Calculated properties

orthorhombic PbSi<sub>4</sub> [Imm2, no. 44] by v2-sregTM => DOS near E<sub>F</sub> (about ±0.4 eV) 0.092 states/eV per atom
Nb5In [P4/mmm] by PET-OMAD-S (machine-learned potential) => bulk elastic modulus 140 GPa
rhombohedral La<sub>3</sub>MgBa<sub>3</sub>Se<sub>8</sub> [R-3m, no. 166], neutral lanthanum vacancy, simulation box of 30 atoms by DFT-r2SCAN => average nearest-neighbor outward relaxation at the defect site 0.161 angstrom, maximum host-atom displacement 0.527 angstrom
tetragonal Mo<sub>5</sub>NbTi<sub>2</sub> [I4/mmm, no. 139] by r2SCAN+rVV10 => DOS near E<sub>F</sub> (about ±0.4 eV) 1.019 states/eV per atom
Zr4PtGa [P4/mcc], (101) surface, 8.4 Å film by DFT-HSE06 => vacuum work function 3.63 eV
monoclinic CrRbCl<sub>3</sub> [C2/c, no. 15] by DFT-HSE06 (remark: not the ground state) => a 12.43 angstrom, lattice constant b 7.132 angstrom, c-axis length 12.98 angstrom, density ρ 2.830 g/cm3, average nearest-neighbor distance 2.579 angstrom, lattice parameter β (conventional cell) 96.05 degrees
nickel dioxide, sulfur substituting for oxygen in a sheet, substituted fraction x = 1/24 by HISS => calculated largest eigenvalue gap in the neighborhood of the Fermi level 3.385 eV, calculated gap between the highest occupied and lowest unoccupied levels 3.385 eV
orthorhombic Cu<sub>2</sub>Au<sub>3</sub>Pd<sub>3</sub> [Immm, no. 71], (100) facet, thickness t = 3.9 Å by DFT-HSE06 => calculated band-gap energy 0.00 eV
Mg4RhAu2Ag [R-3m], neutral Mg vacancy (next to 1 Ag, 4 Au, 6 Mg and 3 Rh), 32-atom cell by DFT-PBEsol => DOS near E<sub>F</sub> (about ±0.4 eV) 0.355 states/eV per atom
triclinic Ti<sub>2</sub>ZrHf<sub>3</sub>N<sub>6</sub> [P1, no. 1], neutral nitrogen vacancy (next to 2 Hf, 2 Ti and 2 Zr), relative to the pure elements, supercell of 36 atoms by DFT-HSE06 (remark: doubtful: it includes the strain energy of another functional's geometry) => energy of formation 3.16 eV
copper aluminate spinel, chlorine substituting for oxygen, 12.5% Cl-doped by DFT-PBEsol => DOS near E<sub>F</sub> (about ±0.4 eV) 0.391 states/eV per atom, spin polarization P close to the Fermi level -44.32 %, net magnetic moment of the simulation cell (spin only) 1 μB, largest on-site spin moment 0.408 μB
TlAsTe2 [R3m], (11-20) surface, 8.3 Å film by DFT-HSE06 => EA 3.55 eV
BaCu2Si [Pmmn], (100) surface, 12.5 Å film by DFT-PBEsol => γ<sub>surf</sub> 0.95 J m-2
rhombohedral Zn<sub>2</sub>Mg<sub>2</sub>S<sub>3</sub>Se [R3m, no. 160], cadmium substituting for zinc (next to 4 S), substituted fraction x = 1/8 by r2SCAN+D4 => substitutional energy 0.30 eV
Sc3S4 [I4/mmm], neutral Sc vacancy (site 2 of 2), 35-atom cell, Sc-rich by WC (remark: doubtful: it includes the strain energy of another functional's geometry) => energy of formation 3.69 eV
cubic AlCuFeTi [F-43m, no. 216], neutral antisite copper on the iron sublattice, simulation box of 32 atoms by DFT-r2SCAN => average nearest-neighbor outward relaxation at the defect site 0.037 angstrom, maximum host-atom displacement 0.057 angstrom
Ba6NO3F2 [C2/m], neutral O vacancy (site 1 of 2), 36-atom cell, from the pure elements by DFT-HSE06 (remark: doubtful: it includes the strain energy of another functional's geometry) => energy of formation 5.98 eV
tetragonal Pd<sub>9</sub>Hf<sub>2</sub>La [P4/mmm, no. 123], neutral antisite lanthanum on the palladium sublattice (site 3 of 4), relative to the pure elements, supercell of 24 atoms by DFT-HSE06 (remark: doubtful: it includes the strain energy of another functional's geometry) => energy of formation 5.10 eV
trigonal InPd<sub>3</sub>Ti<sub>2</sub> [P-3m1, no. 164], nickel substituting for palladium (next to 1 In, 6 Pd and 7 Ti), substituted fraction x = 1/18 by DFT-HSE06 => substitutional energy 0.51 eV
hexagonal Zr<sub>2</sub>Se [P6<sub>3</sub>/mmc, no. 194], (11-20) facet, thickness t = 5.2 Å by DFT-r2SCAN => average nearest-neighbor distance 2.734 angstrom, geometric slab thickness excluding atomic radii 4.186 angstrom, closest atom–atom distance 2.711 angstrom
cubic AlCr<sub>4</sub>Te<sub>8</sub> [F-43m, no. 216], neutral tellurium vacancy (3-fold site), simulation box of 26 atoms by PBEsol+DMFT => maximum dynamically screened moment of a d shell in the paramagnetic state 3.784 μB, max. d-shell μ<sub>inst</sub> 3.942 μB
tetragonal pentavanadium trisilicide, (101) facet, thickness t = 8.4 Å by DFT-PBEsol => DOS near E<sub>F</sub> (about ±0.2 eV) 0.774 states/eV per atom
monoclinic Ag<sub>3</sub>Au<sub>8</sub> [C2/m, no. 12], (100) facet, thickness t = 8.8 Å by DFT-r2SCAN => vacuum work function 4.89 eV
monoclinic GaY<sub>4</sub>AsS<sub>2</sub> [P2/m, no. 10] by DFT-r2SCAN => DOS near E<sub>F</sub> (about ±0.4 eV) 0.283 states/eV per atom